copper selenide Cu$_{27}$Se$_{16}$ (Pm) / r²SCAN / D$_{calc}$ 6.61 g/cc / E$_{hull}$ (compound itself excluded from the hull) 33 meV per atom / cohesive energy 3.53 eV atom⁻¹ / Fermi-level density of states 0.39 per eV per atom